DFT results

free-standing Hf<sub>0.5</sub>Zr<sub>0.5</sub>O<sub>2</sub> slab (parent phase: polar orthorhombic Pca21, orientation: (011), cation layers: 8), polar axis: c, cation order: alternating Hf/Zr planes, cell: 1×2 (75 Å²), positive face: 1 F⁻ added per cell, negative face: 1 O replaced with F per cell / LDA on r2SCAN+rVV10 geometries (remark: not checked against measurements; includes the effect of the field from its faces' net charge; rough, as the bare film leaves this phase) / energy change from the bare film (per pair of charges put on the faces, taking up HF and giving off H2O, negative if favorable): -1.024 eV
slab model of the tetragonal HfO<sub>2</sub> (110) surface (P42/nmc, free-standing, 6 cation layers), both surfaces with 2 × (2 F in place of one O) per 26 Å² cell each, indexed to a 3.6 Å × 3.6 Å × 5.2 Å cell / LDA on r2SCAN+rVV10 geometries (remark: not checked against measurements; it may have no barrier to the lower form; the bare film was held to its symmetry; only metastable) / energy change from the bare film (per O replaced by 2 F, taking up HF and giving off H2O, negative if favorable): -3.012 eV